Computed values

1. La2O2Bi2SeS3, sheet: PBE average nearest-neighbor distance ⟨dNN⟩ 2.559 Å, height difference Δz between the highest and lowest atoms 11.53 Å, unit cell dimension a 4.046 Å, nearest-neighbor distance averaged over S atoms 2.760 Å, nearest-neighbor distance averaged over Se atoms 2.641 Å
2. potassium platinum carbide (K₂PtC₂) in P3̄m1, (112̄0) surface, 5.2 Å slab: r2SCAN average nearest-neighbor distance ⟨dNN⟩ 2.005 Å, slab thickness d between the centres of the outermost atoms 3.232 Å, shortest interatomic contact 1.267 Å
3. graphite (C) in P6₃/mmc, 2D sheet, 4-layer slab: rev-vdW-DF2 average nearest-neighbor distance ⟨dNN⟩ 1.423 Å, height difference Δz between the highest and lowest atoms 9.958 Å, mean layer spacing 3.319 Å
4. BiCuSeO in P4/nmm, (100) surface, 7.9 Å film: PBE average nearest-neighbor distance ⟨dNN⟩ 2.290 Å, slab thickness d between the centres of the outermost atoms 6.085 Å, shortest interatomic contact 2.138 Å
5. Cs2O, (11-20) film, about 8 Å thick, with K for the outermost Cs: PBE average nearest-neighbor distance ⟨dNN⟩ 2.539 Å, height difference Δz between the highest and lowest atoms 6.400 Å, nearest-neighbor distance between a substituted site and the rest of the film 2.432 Å
6. β-TaNO in P2₁/c, (001) surface, 10.3 Å slab: PBE average nearest-neighbor distance ⟨dNN⟩ 1.977 Å, slab thickness d between the centres of the outermost atoms 9.948 Å, shortest interatomic contact 1.919 Å
7. silver zinc tin oxide (Ag₂ZnSnO₄) in C2/m, (010) surface, 6.4 Å slab: PBE average nearest-neighbor distance ⟨dNN⟩ 2.034 Å, slab thickness d between the centres of the outermost atoms 5.098 Å, shortest interatomic contact 1.961 Å
8. ordered Zr₀.₅Ti₀.₅O₂ in P2₁/m, (010) surface, 3.8 Å slab: r2SCAN average nearest-neighbor distance ⟨dNN⟩ 1.862 Å, slab thickness d between the centres of the outermost atoms 2.437 Å, shortest interatomic contact 1.804 Å
9. Pb₃Se₂Te in C2/c, (010) surface, 19.8 Å slab: r2SCAN average nearest-neighbor distance ⟨dNN⟩ 3.017 Å, slab thickness d between the centres of the outermost atoms 18.30 Å, shortest interatomic contact 2.896 Å
10. Zr₃Al intermetallic in Pm3̄m, (111) surface, 5.1 Å slab: PBE average nearest-neighbor distance ⟨dNN⟩ 2.929 Å, slab thickness d between the centres of the outermost atoms 2.431 Å, shortest interatomic contact 2.929 Å
11. iron nickel oxide (Fe₂NiO₃) in I4/mmm, (001) surface, 19.5 Å slab: PBE (remark: doubtful) average nearest-neighbor distance ⟨dNN⟩ 2.091 Å, slab thickness d between the centres of the outermost atoms 17.71 Å, shortest interatomic contact 2.014 Å
12. rock-salt PbSe in Fm-3m, (110) surface, 17.4 Å film: LDA average nearest-neighbor distance ⟨dNN⟩ 2.880 Å, slab thickness d between the centres of the outermost atoms 14.86 Å, shortest interatomic contact 2.844 Å
13. FeNiSi2 in P21, (100) surface, 4.5 Å film: PBE (remark: doubtful) average nearest-neighbor distance ⟨dNN⟩ 2.295 Å, slab thickness d between the centres of the outermost atoms 2.766 Å, shortest interatomic contact 2.267 Å
14. L11 PtCu, (112̄0) surface, 4.1 Å slab: PBE average nearest-neighbor distance ⟨dNN⟩ 2.593 Å, slab thickness d between the centres of the outermost atoms 2.630 Å, shortest interatomic contact 2.517 Å
15. Fe, (111)-oriented film, approx. thickness 8 Å, Co instead of the outermost Fe: PBEsol (remark: doubtful) average nearest-neighbor distance ⟨dNN⟩ 2.407 Å, height difference Δz between the highest and lowest atoms 6.095 Å, nearest-neighbor distance between a substituted site and the rest of the film 2.443 Å
16. ordered AlP₀.₅As₀.₅ in R3m, (112̄0) surface, 17.9 Å slab: PBE average nearest-neighbor distance ⟨dNN⟩ 2.394 Å, slab thickness d between the centres of the outermost atoms 16.55 Å, shortest interatomic contact 2.331 Å
17. sodium lithium indium antimonide (Na₂Li₄InSb) in R3̄m, (101̄0) surface, 6.9 Å slab: PBEsol average nearest-neighbor distance ⟨dNN⟩ 2.829 Å, slab thickness d between the centres of the outermost atoms 7.525 Å, shortest interatomic contact 2.623 Å
18. PtSn4 in Ccce, (110) surface, 8.4 Å film: r2SCAN average nearest-neighbor distance ⟨dNN⟩ 2.700 Å, slab thickness d between the centres of the outermost atoms 7.378 Å, shortest interatomic contact 2.670 Å
19. scandium oxide (Sc₂O₃) in C2/m, (100) surface, 11.3 Å slab: r2SCAN average nearest-neighbor distance ⟨dNN⟩ 2.043 Å, slab thickness d between the centres of the outermost atoms 9.896 Å, shortest interatomic contact 1.997 Å
20. fluorite CdF₂ in Fm3̄m, (110) surface, 11.2 Å slab: LDA average nearest-neighbor distance ⟨dNN⟩ 2.251 Å, slab thickness d between the centres of the outermost atoms 9.435 Å, shortest interatomic contact 2.213 Å
21. lithium indium sulfide (LiInS₂) in R3m, (112̄0) surface, 5.6 Å slab: PBEsol average nearest-neighbor distance ⟨dNN⟩ 2.433 Å, slab thickness d between the centres of the outermost atoms 4.134 Å, shortest interatomic contact 2.395 Å
22. ordered Ga₀.₅Al₀.₅P in P4̄m2, (100) surface, 17.5 Å slab: PBE average nearest-neighbor distance ⟨dNN⟩ 2.367 Å, slab thickness d between the centres of the outermost atoms 16.00 Å, shortest interatomic contact 2.333 Å
23. Y2C2IBr in Cm, sheet, 1 layer: PBE+D3(BJ) average nearest-neighbor distance ⟨dNN⟩ 2.209 Å, height difference Δz between the highest and lowest atoms 6.828 Å, unit cell dimension a 3.803 Å, b 7.042 Å
24. Janus SnSSe in P3m1, sheet, 4 layers: PBE+D3(BJ) average nearest-neighbor distance ⟨dNN⟩ 2.639 Å, height difference Δz between the highest and lowest atoms 20.88 Å, mean layer spacing 5.934 Å